r2SCAN predicts that a metal with a share of the trapped electrons at interstitial H (charge -1; with two electrons trapped on metals) in amorphous 1:3:2 indium-gallium-zinc oxide (remark: such values missed their lab check; a learned potential made the glass; some sites include a lasting rearrangement of the glass; most sites are probably less stable than at charge +1) has a ⁷¹Ga QCC magnitude (C_Q), max. of 20 sites where the metal is Ga of 41.3 MHz and a 1σ scatter in the magnitude of C_Q(⁷¹Ga) over 20 sites occupied by Ga of 8.0 MHz.